DFT results

## LaYAgIn (space group F-43m)
DFT-r2SCAN results
energy of formation: -0.5 eV/atom

## Li<sub>8</sub>CeS<sub>6</sub> (space group R-3)
DFT-r2SCAN results
energy of formation: -1.6 eV/atom